formula & theory & work of separation [J/m²] & shortest distance across [Å] & contact potential [eV] \\
\hline
P63/mmc Ru(10-10) on I4/m Nb5Te4(110) & r2SCAN+rVV10 & 2.58 & 2.44 & 0.800 \\